(Gd, Sc)-codoped HfO2 in the antipolar Pbca structure (6.25% and 6.25% cation substitution, respectively, with compensating vacancies at 3.12% of O sites), unstressed, disorder represented by a single Hf28Gd2Sc2O62 quasirandom cell | r²SCAN (remark: not checked against measurements) | relative energy with respect to the ferroelectric Pca2_1 phase: -8.3 meV per formula unit
antipolar orthorhombic (Pbca) Hf0.5Zr0.5O2 with In on 18.8% of the cation sites and compensating vacancies on 4.69% of the O sites, stress-free, one quasi-random Hf13Zr13In6O61 cell | r²SCAN+rVV10 (remark: not checked against measurements; the polar phase is strongly distorted; a more distorted form of the stress-free polar phase is lower) | relative energy with respect to the ferroelectric Pca2_1 phase: -23.8 meV per formula unit
(La, Y)-codoped HfO2 in the antipolar Pbca structure (6.25% and 6.25% cation substitution, respectively, with compensating vacancies at 3.12% of O sites), unstressed, disorder represented by a single Hf28La2Y2O62 quasirandom cell | LDA (remark: not checked against measurements) | relative energy with respect to the ferroelectric Pca2_1 phase: -2.2 meV per formula unit
Ga-doped antipolar orthorhombic Pbca Hf0.5Zr0.5O2 with 18.8% Ga on the cation sites and 4.69% charge-compensating O vacancies on the O sites, unstressed, disorder represented by a single Hf13Zr13Ga6O61 quasirandom cell | LDA (remark: not checked against measurements) | relative energy with respect to the ferroelectric Pca2_1 phase: -11.5 meV per formula unit
tetragonal (P42/nmc) HfO2 co-doped with 3.12 at.% Sc and 3.12 at.% Ta (cation basis), unstressed, disorder represented by a single Hf30ScTaO64 quasirandom cell | r²SCAN+rVV10 (remark: this method missed its lab check) | relative energy with respect to the ferroelectric Pca2_1 phase: 78.4 meV per formula unit
(Al, Gd)-codoped ZrO2 in the antipolar Pbca structure (6.25% and 6.25% cation substitution, respectively, with compensating vacancies at 3.12% of O sites), unstressed, disorder represented by a single Zr28Al2Gd2O62 quasirandom cell | r²SCAN+rVV10 (remark: not checked against measurements; a more distorted form of the stress-free polar phase is lower) | relative energy with respect to the ferroelectric Pca2_1 phase: -22.7 meV per formula unit
monoclinic (P21/c) Hf0.5Zr0.5O2 with Mn on 6.25% of the cation sites and compensating vacancies on 3.12% of the O sites, stress-free, one quasi-random Hf15Zr15Mn2O62 cell | r²SCAN+rVV10 (remark: not checked against measurements) | relative energy with respect to the ferroelectric Pca2_1 phase: -36.8 meV per formula unit
HfO2 in the tetragonal P42/nmc structure with Nd replacing 18.8% of the cations, charge-balanced by vacancies on 4.69% of the O sites, unstressed, disorder represented by a single Hf26Nd6O61 quasirandom cell | GGA-PBEsol (remark: the same calculation in r2SCAN+rVV10 missed its lab check; the polar phase is strongly distorted; the tetragonal cell is distorted, and is tetragonal only on average; nearer to cubic than to tetragonal) | relative energy with respect to the ferroelectric Pca2_1 phase: -72.0 meV per formula unit
orthorhombic antipolar HfO2 (space group No. 61, Pbca) containing indium on 12.5% and tantalum on 12.5% of its cation sites, unstressed, disorder represented by a single Hf24In4Ta4O64 quasirandom cell | HSE06 on r²SCAN+rVV10 geometries (remark: not checked against measurements) | relative energy with respect to the ferroelectric Pca2_1 phase: -9.5 meV per formula unit
silicon-doped tetragonal ZrO2 (P42/nmc) with 3.12% of cation sites taken by Si and 1.56% of O sites empty without charge compensation, unstressed, disorder represented by a single Zr31SiO63 quasirandom cell | r²SCAN+rVV10 (remark: this method missed its lab check) | relative energy with respect to the ferroelectric Pca2_1 phase: -7.5 meV per formula unit
HfO2 in the tetragonal P42/nmc structure with Mn replacing 6.25% of the cations, charge-balanced by vacancies on 3.12% of the O sites, unstressed, disorder represented by a single Hf30Mn2O62 quasirandom cell | LDA (remark: the same calculation in r2SCAN+rVV10 missed its lab check; the tetragonal cell is distorted, and is tetragonal only on average) | relative energy with respect to the ferroelectric Pca2_1 phase: 9.9 meV per formula unit
Mo-substituted Hf0.5Zr0.5O2 in the non-polar orthorhombic Pbcn structure with 12.5% dopant and 6.25% compensating vacancies, both on the cation sublattice, unstressed, disorder represented by a single Zr14Hf12Mo4O64 quasirandom cell | HSE06 on r²SCAN+rVV10 geometries (remark: not checked against measurements) | relative energy with respect to the ferroelectric Pca2_1 phase: -16.9 meV per formula unit